| compound | system | method | result |
|---|---|---|---|
| vapor-phase ligand metathesis of Ga(C$_2$H$_5$)$_3$ with SiCl(CH$_3$)$_3$ giving Ga(C$_2$H$_5$)$_2$Cl and Si(CH$_2$CH$_3$)(CH$_3$)$_3$ | - | ωB97X-D3(BJ) | Ga–C interatomic distance for the bond that reacts in the first reactant 1.98 Å; Ga–C Mayer bond order in the first reactant (reacting bond) 1.01; Ga Hirshfeld charge (first reactant) 0.50 e; length of the reacting Si–Cl bond in the second reactant 2.08 Å; Mayer's bond order for the reacting silicon-chlorine bond in the second-listed reactant 1.09; Hirshfeld charge of the silicon atom in the second reactant 0.39 e |
| the gas-phase protolysis GaH2(C2H5) + H2 → GaH3 + C2H6 | - | ωB97X-D3(BJ) | Ga–C interatomic distance for the bond that reacts in the first reactant 1.97 Å; Ga–C Mayer bond order in the first reactant (reacting bond) 1.01; Ga Hirshfeld charge (first reactant) 0.42 e; hydrogen-hydrogen internuclear separation in the reacting bond of the second reactant 0.76 Å; order of the reacting hydrogen-hydrogen bond in the second reactant from Mayer analysis 1.00 |
| gas-phase formation of Ga(CH$_3$)(OH)$_2$ and CH$_4$ from Ga(CH$_3$)$_2$(OH) and H$_2$O by protonolysis | - | ωB97X-D3(BJ) | Ga–C interatomic distance for the bond that reacts in the first reactant 1.95 Å; Ga–C Mayer bond order in the first reactant (reacting bond) 1.06; Ga Hirshfeld charge (first reactant) 0.56 e; length of the reacting H–O bond in the second reactant 0.96 Å; Mayer's bond order for the reacting hydrogen-oxygen bond in the second-listed reactant 1.00 |
| intermediate (IM) formed from Ga(CH$_3$)$_3$ and SiHCl en route to the insertion product Ga(SiHClCH$_3$)(CH$_3$)$_2$ in the gas phase | singlet, whose only reacting bonds are the old Ga-C and the new Si-C, off the path | ωB97X-D3(BJ) | Ga–C distance (bond broken in the reaction) 2.41 Å; Ga–C Mayer BO (bond cleaved in the reaction) 0.27; Ga–Si separation for the bond created by the reaction 2.96 Å; Ga–Si Mayer BO (bond made in the reaction) 0.11; Si–C separation for the bond created by the reaction 2.00 Å; Si–C Mayer BO (bond made in the reaction) 0.90 |
| the transition state of the gas-phase protolysis Ga(C2H5)(NH2)2 + NH3 → Ga(NH2)3 + C2H6 | singlet path | ωB97X-D3(BJ) | breaking Ga–C bond length 2.24 Å; Ga-C Mayer bond order (breaking bond) 0.52; breaking H–N bond length 1.32 Å; H-N Mayer bond order (breaking bond) 0.41; Ga···N separation in the nascent bond 2.00 Å; Mayer bond order of the developing gallium–nitrogen bond 0.65 |
| vapor-phase ligand metathesis of Ga(C$_2$H$_5$)$_2$(CH$_3$) with Al(CH$_3$)$_3$ giving Ga(C$_2$H$_5$)(CH$_3$)$_2$ and Al(C$_2$H$_5$)(CH$_3$)$_2$ | - | ωB97X-D3(BJ) | Ga–C interatomic distance for the bond that reacts in the first reactant 1.98 Å; Ga–C Mayer bond order in the first reactant (reacting bond) 1.00; Ga Hirshfeld charge (first reactant) 0.51 e; length of the reacting Al–C bond in the second reactant 1.96 Å; Mayer's bond order for the reacting aluminum-carbon bond in the second-listed reactant 1.05; Hirshfeld charge of the aluminum atom in the second reactant 0.59 e |
| protolytic cleavage of a ligand from Ga(CH$_3$)$_3$ by (CH$_3$)$_3$CNH$_2$ yielding Ga((CH$_3$)$_3$CNH)(CH$_3$)$_2$ and CH$_4$ in the gas phase | - | ωB97X-D3(BJ) | Ga–C interatomic distance for the bond that reacts in the first reactant 1.97 Å; Ga–C Mayer bond order in the first reactant (reacting bond) 1.03; Ga Hirshfeld charge (first reactant) 0.52 e; length of the reacting H–N bond in the second reactant 1.02 Å; Mayer's bond order for the reacting hydrogen-nitrogen bond in the second-listed reactant 0.99 |